Formula & Symmetry & Method & Result \\
\hline
Ca3In4Ni8 & P63mc & r²SCAN & abs. cross section per particle volume (small sphere in water, 400–700 nm) 21 μm²/μm³; abs. cross section per particle volume (small sphere in water, 700–1350 nm) 4.8 μm²/μm³ \\
In3Mg4Rh2 & C2/m & r²SCAN & imaginary part of the interband dielectric function at 3 eV 15; imaginary part of the interband dielectric function at 5 eV 5.7 \\
Br4PtRb2 & I4/mmm & r²SCAN+rVV10 & in-plane electron effective mass m*ab 0.56 m_e \\
Br2ClCr & C2/m & r²SCAN+U+rVV10 & elastic constant C44 4.4 GPa; elastic constant C55 6.1 GPa; elastic constant C66 21.8 GPa; elastic constant C15 -0.1 GPa; elastic constant C25 -0.5 GPa; elastic constant C35 -0.5 GPa \\
C19H16FeOS & P1 & r²SCAN+rVV10 & conduction-band effective mass 7.70 m_e \\
Li4Ni3Mn3Te2O16 & Cm & r²SCAN+U & n(Te 5p) per atom summed over filled states 1.3; normalized first moment of the occupied Te 5p projected density of states about the VBM -6.80 eV; n(O 2p) per atom summed over filled states 5.1; normalized first moment of the occupied O 2p projected density of states about the VBM -3.89 eV \\
C2LaRh & P41 & r²SCAN & shear modulus μ 57.4 GPa; elastic modulus (E) 153 GPa; negative ratio of transverse to axial strain 0.33; calculated density 7.27 g cm⁻³; bulk modulus of elasticity 148 GPa; elastic anisotropy index Aᵁ 0.85 \\
LiAsF6·H2O & Imma & r²SCAN & bulk modulus 25 GPa \\
CuLa2O6Rh & P21/m & HSE06 & max abs(m) in Cu atomic spheres 0.94 Bohr magnetons; max abs(m) in Rh atomic spheres 0.52 Bohr magnetons; max abs(m) in O atomic spheres 0.15 Bohr magnetons \\
AgBr6TeTl & P312 & r²SCAN+rVV10 & electric field gradient Vzz at Br 36.5 ×10²¹ V/m²; asymmetry parameter of the electric field gradient at Br 0.41; size of the Br NMR quadrupolar coupling CQ 272 MHz; highest NQR transition frequency for Br 140 MHz \\
CSn12Y20 & P2/m & r²SCAN & dNN(Y–C) 2.51 angstrom; dNN(Y–Sn) 3.08 angstrom \\
Ge2Ni4Sc2Si2Zr & Immm & r²SCAN & ε1 at 633 nm 6.3; imaginary part of the dielectric constant at a wavelength of 633 nm 18 \\